compound & symmetry & method & result \\
\hline
VV⁰ (side Ge, back Sn) in 3C-SiC at strain ε = (+2, +2, −2)% & - & PBE (216 sites) & axial zero-field splitting 771.8 MHz; isotropic part of the ¹³C hyperfine tensor at C1 83.3 MHz; anisotropic hyperfine constant b of ¹³C at C1 19.5 MHz \\
LaNaSe$_4$Si & I$\bar{4}$ & r2SCAN+rVV10 & heat of formation -1.33 eV/atom \\